Computed values

tetragonal Hf4VN4(100) surface (space group I4/m), 10.3 Å thick film
functional: DFT-r2SCAN
work function: 2.54 eV

VMo4Si10 (space group I4/mmm)
functional: optB88-vdW
remark: doubtful: it includes the strain energy of another functional's geometry
energy of formation: -0.31 eV/atom